Computed values

amorphous phase of In-Ga-Zn-O with 1:2:1 cation stoichiometry, Ga atom (bonded to 5 O; 3.88 Å from the defect) at an O vacancy (charge 0; the missing O was bonded to 1 In and 2 Zn; nearest metals Zn at 1.6 Å, In at 1.6 Å, Zn at 1.9 Å, Ga at 3.4 Å and Ga at 3.6 Å) by HSE06 on r2SCAN geometries (remark: such values missed their lab check; a learned potential made the glass; the sign means little, as η is near 1) -> gallium-71 quadrupolar coupling C_Q 9.2 MHz
P42/nmc tetragonal HfO₂, Ho on 12.5% of cation sites, compensating O vacancies on 3.12% of O sites, stress-free, one quasi-random Hf28Ho4O62 cell by r2SCAN+rVV10 (remark: the tetragonal cell is distorted, and is tetragonal only on average; the cell is held, and may deform if free) -> effective polar phonon frequency ω_eff 229 1/cm
normal As–As bond plus one extra Cl atom near the interface of Al₂O₃ with As-terminated In₀.₅Ga₀.₅As(001), 1.2 Å into the In0.5Ga0.5As from interface 1, the upper As-terminated (001) face of In0.5Ga0.5As against Al2O3 by HSE06 (remark: one site in one model; the passivant doesn't stay bonded at the defect) -> net magnetic moment (spin only) in charge state -1 0.00 μ_B, length of the shortest bond formed by the Cl atom, with Al, charge state -1 2.183 Å, IAO partial charge on Cl (charge state -1) -0.30 e
alpha-quartz GeO₂ (space group P3₁21, no. 152), complex of a F-for-O substitution and an Al-for-Ge substitution, charge -1, spin 1/2, about C1 symmetry, nucleus: Al with 3 O at 1.72 to 1.74 Å and 1 F at 1.73 Å, part of the defect, 3.28 Å from the atom with the most spin by DD-PBE0 on HSE06 geometries (remark: this charge is never the stable one) -> quadrupole coupling constant CQ(²⁷Al) 6.43 MHz, atomic spin population (Voronoi partitioning) 0.003 electrons
amorphous In-Ga-Zn oxide (In:Ga:Zn = 3:2:1), In atom (bonded to 6 O; 3.66 Å from the defect) at an O vacancy holding one H (charge +1; as H on metal; the missing O was bonded to 2 In, 1 Ga and 1 Zn; nearest metals Ga at 1.8 Å, Zn at 2.1 Å, In at 2.2 Å, In at 2.5 Å and In at 3.4 Å) by LAK on r2SCAN geometries (remark: such values missed their lab check, which had only other elements; a learned potential made the glass) -> ¹¹⁵In nuclear quadrupole coupling constant (C_Q) 258 MHz
SiO2 (space group P41212), cleavage on the (001) plane, α-cristobalite structure, cut between atomic planes 0.79 Å apart, with O outermost on both sides by PBEsol on rescaled r2SCAN geometries (remark: not checked against measurements) -> sum of the unrelaxed surface energies of the two cleavage faces (γ1 + γ2) 5.65 J/m^2, rigid-block cohesive strength estimated at the separation of maximum traction in r2SCAN 45.2 GPa
amorphous phase of In-Ga-Zn-O with 1:4:1 cation stoichiometry, Ga atom (with a share of the trapped electrons; neighbours O at 1.93, 1.97, 2.05 and 2.09 Å; nearest metal Ga at 2.54 Å; 1.73 Å from the defect) at an O vacancy (charge 0; the missing O was bonded to 2 Ga; nearest metals Ga at 1.7 Å, Ga at 1.7 Å, Zn at 2.7 Å, Ga at 2.9 Å and Zn at 3.1 Å) by r2SCAN (remark: such values missed their lab check; a learned potential made the glass) -> gallium-71 quadrupolar coupling C_Q -18.9 MHz, asymmetry ηQ of the quadrupole coupling tensor 0.15
beta-Ga₂O₃ (space group C2/m, no. 12), complex of a Zn-for-Ga substitution and a Ca-for-Ga substitution, in its lowest form at each charge by r2SCAN (remark: the pair may not be bound; its two charges lie on unlike sites or axes; not checked against measurements) -> E(−1/−2) - E_VBM 0.85 eV, pressure coefficient of the energy separation from the VBM up to the (-1/-2) level 6 meV/GPa, pressure dependence of the (-1/-2) level depth below EC, d(EC − ET)/dP 39 meV/GPa
SiO₂ on a Si(001) substrate, Si dangling bond (backed by three Si, a centre of the Pb family) near the interface, 0.9 Å into the Si from interface 1, total charge 0, reaction: Si-F + H2O → Si-OH + HF by HISS (remark: one path at one site in one model; the reactants have a lower arrangement; not checked against measurements) -> EIS − [E(neutral passivated site) + E(H₂O, gas)] 0.40 eV
ZrO₂ in the polar orthorhombic Pca2_1 structure with N substituted on 3.12% and Cl on 3.12% of the anion sites, stress-free, Zr32O60N2Cl2 cell, uniform polarization reversal with oxygen crossing the cation planes, through Pbcm by r2SCAN+rVV10 -> volume per cation at the transition state 33.95 Å^3, calculated band-gap energy (at the transition state) 3.94 eV
gaseous InH(NEtMe), name: (ethylmethylamido)hydridoindium by G0W0@ωB97X-D3(BJ)//ωB97X-D3(BJ) (remark: not checked against measurements) -> ionisation energy of occupied level 1, counted from the highest, degenerate levels grouped 7.6 eV, ionisation energy of occupied level 2, counted from the highest, degenerate levels grouped 8.0 eV, ionisation energy of occupied level 3, counted from the highest, degenerate levels grouped 10.2 eV, ionisation energy of occupied level 4, counted from the highest, degenerate levels grouped 10.8 eV, ionisation energy of occupied level 5, counted from the highest, degenerate levels grouped 12.4 eV, ionisation energy of occupied level 6, counted from the highest, degenerate levels grouped 12.5 eV
ferroelectric orthorhombic HfO₂, complex of a Ta-for-Hf substitution and a La-for-Hf substitution, in its lowest form at each charge by DD-r2SCAN (remark: the supercell may bias an open shell's anisotropy; not checked against measurements) -> strain derivative of the defect formation energy, dE_f/dε, for biaxial tension in the (001) plane, q = -3, EF at the VBM -226 meV/%, rate of change of formation energy with axial tensile strain, stress applied along [100] only, charge -3, electron chemical potential at the valence band maximum -31 meV/%